Simulation summary

| Formula | Case | Theory | Remark | Bader charge of Zr (ground state) [e] | Bader charge of Zr (with the core hole, counting its charge) [e] | Range of the initial-state Zr 3d5/2 shifts over the like atoms (highest less lowest) [eV] |
|---|---|---|---|---|---|---|
| surface-hydroxylated m-ZrO₂(1̄11) (4.5 OH_br/nm²) | surface Zr atom (bonded to 6 O, and to N of the adsorbate; 1.5 Å below the adsorbate-free surface's top heavy atom; one of 2 alike) beside the adsorbed product of the step O-H* + Hf(NEtMe)4 → O-Hf(NEtMe)3* + HNEtMe, coverage = 0.75/nm2 | r2SCAN on r2SCAN+rVV10 geometries | the product may have lower forms | 2.64 | 2.66 | 0.22 |